First-principles data

[r²SCAN with a full core hole] amorphous InGaZnO4 quenched at 270 K/ps, O atom (of a hydroxyl; neighbours Zn at 2.05 Å (which has 4 O), Ga at 2.06 Å (5 O), In at 2.59 Å (6 O); H at 0.976 Å; 0.98 Å from the defect) at interstitial H (charge +1; as a hydroxyl; nearest metals Ga at 2.4 Å, Zn at 2.5 Å, Zn at 2.6 Å, In at 2.9 Å and Zn at 2.9 Å), 1 eV broadening, energy scale calibrated to ZnO's measured peak (remark: such values missed their lab check; a learned potential made the glass; includes a lasting rearrangement of the glass): O K-edge onset energy (σ = 0.25 Mb) = 533.68 eV, absorption-weighted mean photon energy ⟨E⟩ at the O K edge from 528 to 548 eV = 539.08 eV, O K-edge XAS peak position (1st of 2 peaks) = 536.2 eV, E_peak (O K-edge XAS, 2nd of 2 peaks) = 542.6 eV
[rev-vdW-DF2//r²SCAN+rVV10] W(110) with a half-monolayer (2×1) array of O adatoms in 3-fold hollow positions, reaction HfCl4 → HfCl3* + Cl* (dissociative adsorption), 1.13 nm² cell (remark: not checked against measurements): adsorption energy prior to reaction, negative for binding = -1.76 eV, reaction energy relative to the separated reactants = -1.88 eV, reaction energy ΔE, separated reactants → product, at the most favorable site found = -2.11 eV
[TASK on r²SCAN geometries] In2O3 in the Ia-3 structure with 1.56% substitution of In by Al (4.8×10²⁰ cm⁻³), periodic array of neutral dopants, site beside 6 O, at the undoped r2SCAN lattice, site symmetry -3, no spin-orbit coupling (remark: the same calculation in HSE06 missed its lab check; another form is close in energy, and other methods may prefer it): theoretical doped-minus-undoped band gap difference using the host-like band edges = 0.000 eV
[r²SCAN] amorphous Ga-Zn oxide (Ga:Zn = 1:2), O atom (bonded to 4 Zn; 3.27 Å from the defect) at interstitial H (charge +1; as a hydroxyl; nearest metals Zn at 2.5 Å, Zn at 2.5 Å, Zn at 2.7 Å, Zn at 2.9 Å and Zn at 3.2 Å) (remark: such values missed their lab check; a learned potential made the glass; includes a lasting rearrangement of the glass): C_Q(¹⁷O) = 1.79 MHz, EFG asymmetry parameter η = 0.26
[PW6B95-D3(BJ)//ωB97X-D3(BJ)] gas-phase oxidative addition of SiH4 to RhCl(CO)2 to form RhH(SiH3)Cl(CO)2 (remark: the same calculation in ωB97M-V missed its lab check on transition metals' reaction enthalpies): ΔrH(298 K) = -72.6 kJ/mol
[RPBE//r²SCAN+rVV10] otherwise H-covered Si(001)-2×1, reaction SiH2Cl2(g) → SiH2Cl* + Cl* (dissociative adsorption) at the two atoms of one dimer (bare Si and bare Si), 2.36 nm² cell (remark: r2SCAN+rVV10 missed its lab check on barriers): ΔE‡ (from the adsorbed state) = 0.07 eV, ETS relative to separated reactants = 0.19 eV, reverse barrier = 1.86 eV, energetic span of the reaction path (largest rise from any state to a later one) = 0.19 eV
[rev-vdW-DF2] SiClF adsorbed on Si-terminated C49-TiSi2(021) (axes a < c < b): shortest bond between an Si atom of the adsorbate and an Si atom of the surface = 2.38 angstrom, intramolecular F–Si bond length of the adsorbed species = 1.62 angstrom, intramolecular Si–Cl bond length of the adsorbed species = 2.09 angstrom
[r²SCAN] non-crystalline In-Zn oxide of metal composition In:Zn = 1:3, Zn atom (bonded to 4 O; 3.13 Å from the defect) at an O vacancy (charge 0; the missing O was bonded to 2 In and 2 Zn; nearest metals In at 1.7 Å, Zn at 2.3 Å, In at 2.5 Å, Zn at 2.6 Å and Zn at 3.1 Å) (remark: such values missed their lab check; a learned potential made the glass; it may ionize in a larger cell; includes a lasting rearrangement of the glass): nuclear quadrupole coupling constant C_Q of ⁶⁷Zn = 22.5 MHz, EFG asymmetry parameter η = 0.79